First-principles data

Task: estimate the HSE06 result for Y on Al's site next to Zr on Al's site in wurtzite AlN (P63mc) (charge 0, spin 1/2, about Cs symmetry, nucleus: Y with 5 N at 2.16 to 2.93 Å, part of the defect, 3.15 Å from the atom with the most spin) (remark: hardly checked against measurements for such a metal; the isotropic part lacks core polarization).
Answer: ⁸⁹Y hyperfine A-tensor eigenvalue of smallest magnitude -2.61 MHz, intermediate-magnitude principal value of the ⁸⁹Y hyperfine tensor 3.41 MHz and largest-magnitude principal value of the ⁸⁹Y hyperfine tensor 5.96 MHz

Task: estimate the HSE06 result for the Y_Ti–N_O pair in anatase (titania) (charge -1, spin 1/2, about C2v symmetry, nucleus: Y with 5 O at 2.12 to 2.24 Å and 1 N at 2.34 Å, part of the defect, 2.34 Å from the atom with the most spin) (remark: this charge is never the stable one; the isotropic part lacks core polarization).
Answer: ⁸⁹Y hyperfine A-tensor eigenvalue of smallest magnitude 1.31 MHz, intermediate-magnitude principal value of the ⁸⁹Y hyperfine tensor 3.50 MHz and largest-magnitude principal value of the ⁸⁹Y hyperfine tensor 3.73 MHz

Task: estimate the HSE06 result for Hf_Y in bixbyite yttria (charge 0, spin 1/2, on the Y site with 6 O at a mean 2.28 Å, about C1 symmetry, nucleus: Y with 6 O at 2.24 to 2.38 Å, 3.82 Å from the atom with the most spin) (remark: hardly checked against measurements for such a metal; the orbital term is left out, and may be large; the isotropic part lacks core polarization).
Answer: ⁸⁹Y hyperfine A-tensor eigenvalue of smallest magnitude -27.0 MHz, intermediate-magnitude principal value of the ⁸⁹Y hyperfine tensor -28.3 MHz and largest-magnitude principal value of the ⁸⁹Y hyperfine tensor -37.5 MHz

Q: What does HSE06 give for the Y_Hf–Y_Hf pair in monoclinic hafnia (charge -1, spin 1/2, about C1 symmetry, nucleus: Y with 7 O at 2.17 to 2.31 Å, part of the defect, 2.26 Å from the atom with the most spin) (remark: a lower, rearranged state exists; the isotropic part lacks core polarization)?
A: The ⁸⁹Y hyperfine A-tensor eigenvalue of smallest magnitude is 3.40 MHz, the intermediate-magnitude principal value of the ⁸⁹Y hyperfine tensor is 4.09 MHz and the largest-magnitude principal value of the ⁸⁹Y hyperfine tensor is 4.49 MHz.